First-principles data

At the r²SCAN+rVV10 level, Rb3Pb2SnCl9 (P-3m1) shows a formation energy of -1.7 eV per atom.
According to r²SCAN+U, Ca4Mn4O11 (P21) has a formation energy of -2.6 eV per atom.
According to r²SCAN+U+rVV10, Ag3MoI2Br6 (C2/m) has a formation energy of -0.5 eV per atom.
At the r2SCAN level, Ti2CuH2 (I4/mmm) shows a formation energy of -0.3 eV per atom.